Computed values

compound & symmetry & system & method & remark & result \\
\hline
Sn₂Cd₂As₃P & C2 & mobile holes (h⁺) & r2SCAN+SOC & The undoped crystal's own electrons and holes change the coefficient by 10 μV/K or more up to 10¹⁸ per cm³ at 300 K, up to 10¹⁹ at 600 K and up to 10¹⁹ at 900 K, and the second set's often at heavier doping and lower temperature too. Those values, of which some even have their sign reversed, hang on the gap, and on giving electrons and holes the same relaxation time. r2SCAN usually makes a gap too narrow. HSE06 gives these bands a gap of 0.50 eV & Seebeck coefficient at 600 K (doping 1e+18 per cm³) -29 μV/K; Seebeck coefficient at 600 K (doping 1e+19 per cm³) 317 μV/K; Seebeck coefficient at 600 K (doping 1e+20 per cm³) 193 μV/K; Seebeck coefficient at 600 K (doping 1e+21 per cm³) 82 μV/K \\
In₃La₉N₂ & P-3m1 & - & PBEsol & - & resistivity at 300 K (a) 66 μΩ cm; resistivity at 300 K (c) 53 μΩ cm \\
β-molybdenum monoboride & - & - & r²SCAN & - & rms displacement at 298 K (Mo, a) 0.047 Å; rms displacement at 298 K (Mo, b) 0.046 Å; rms displacement at 298 K (Mo, c) 0.048 Å; rms displacement at 298 K (B, a) 0.061 Å; rms displacement at 298 K (B, b) 0.068 Å; rms displacement at 298 K (B, c) 0.059 Å \\
AgO (silver monoxide) & I4₁/a & conduction-band electrons & r2SCAN+SOC & The undoped crystal's own electrons and holes change the coefficient by 10 μV/K or more up to 10¹⁹ per cm³ at 300 K, up to 10²⁰ at 600 K and up to 10²¹ at 900 K, and the second set's often at heavier doping and lower temperature too. Those values hang on the gap, and on giving electrons and holes the same relaxation time. r2SCAN usually makes a gap too narrow. HSE06 gives these bands a gap of 0.89 eV & Seebeck coefficient at 600 K (doping 1e+18 per cm³) -54 μV/K; Seebeck coefficient at 600 K (doping 1e+19 per cm³) -81 μV/K; Seebeck coefficient at 600 K (doping 1e+20 per cm³) -224 μV/K; Seebeck coefficient at 600 K (doping 1e+21 per cm³) -124 μV/K \\
zircon-type scandium orthovanadate & I4₁/amd & T = 300 K & r²SCAN & - & cubic forces at classical thermal displacements percent of harmonic 14; four phonon percent of heat carrying phonons scattering 14; tunnelling percent of conductivity 19 \\
Ca2LaInSe4 & P2/m & - & r2SCAN+rVV10 & without LO-TO splitting & highest zone-center phonon frequency 221 cm-1 \\
FeCaOSe & Cmc2₁ & - & r2SCAN and HSE06 & - & largest shear thickness coupling k2 2.4 %; largest clamped film e31f 0.31 C/m²; largest harvesting figure 1.1 GPa \\
Fe₃Al (triiron aluminide) & Immm & - & PBEsol & - & plasma energy (carriers by spin, majority) 3.3 eV; states at Fermi level (carriers by spin, majority) 0.41 per eV per atom; electron phonon coupling lambda (carriers by spin, majority) 0.29; transport electron phonon coupling (carriers by spin, majority) 0.29; plasma energy (carriers by spin, minority) 2.4 eV; states at Fermi level (carriers by spin, minority) 0.65 per eV per atom \\